| Crystal | System | Method | Remark | Oxygen-17 quadrupolar coupling C_Q [MHz] |
|---|---|---|---|---|
| amorphous In-Ga oxide (In:Ga = 2:1) | O atom (bonded to 2 In and 1 Ga; to 3 In and 1 Ga without the defect; 1.57 Å from the defect) at an O vacancy holding two H (charge +2; as one H on metal and a hydroxyl; the missing O was bonded to 2 In and 2 Ga; nearest metals Ga at 1.8 Å, Ga at 1.9 Å, In at 2.7 Å, In at 3.2 Å and Ga at 3.5 Å) | LAK on r²SCAN geometries | such values missed their lab check; a learned potential made the glass; includes a lasting rearrangement of the glass | 3.03 |